First-principles data

Q: What does PBE give for K2BaCl4 (#122)?
A: The formation energy is -2.25 eV atom⁻¹.

Q: What does r2SCAN+rVV10 give for niobium(III) iodide (NbI3) (#12)?
A: The formation energy is -0.59 eV atom⁻¹.

Task: estimate the r2SCAN result for MgPdSi (#129).
Answer: formation energy -0.45 eV atom⁻¹

In the lab, ZnS (sphalerite, F-43m) shows a formation enthalpy of -206 kJ/mol (298 K).
Q: What does r2SCANh give for 4H-zinc monosulfide?
A: The formation energy is -1.03 eV atom⁻¹.